Compound; Case; Theory; Remark; Dispersion (1 s.d.) of gallium 2p core-level shifts among the 22 such sites occupied by gallium [eV]; Dispersion (1 s.d.) of zinc 2p core-level shifts among the 11 such sites occupied by zinc [eV]
amorphous gallium zinc oxide with an atomic Ga:Zn ratio of 5:1; metal atom (of those within 4 Å) whose 1s level changes most at interstitial H (charge +1); HSE06 ΔSCF on r2SCAN geometries; "not checked against measurements; a learned potential made the glass; some sites include a lasting rearrangement of the glass"; 0.28; 0.55